{"formula": "copper substituted for silicon at the (112)[1-10] symmetrical tilt grain boundary in C11b-structured WSi2", "case": "0.82 nm² per solute atom", "xc": "r2SCAN", "remark": "not checked against measurements", "segregation energy from a substitutional site in bulk WSi2 (negative if bound) (most stable site) [eV]": -0.51}
{"formula": "W substituting for Si at the coincidence interface of tetragonal WSi2(110) with Si-terminated 3C-SiC(111)", "case": "interface supercell with 4:9 surface cells, twist 0.2°, SiC strain components -1.7% and -2.5%, 1 antisite atom per 0.71 nm²", "xc": "PBEsol", "remark": "not checked against measurements; an idealized interface, with no sites tried inside the SiC", "segregation energy from a substitutional site in bulk WSi2 (negative if bound) (most stable site) [eV]": -3.30}